Computed values

1. NaAgZnSiTe4 (space group I-4): PET-OMat-S (machine-learned potential) (remark: doubtful: the cell and its end members may not have kept one structure) energy of mixing from Na2ZnSiTe4 and Ag2ZnSiTe4 in the I-4 structure 3.255 meV/atom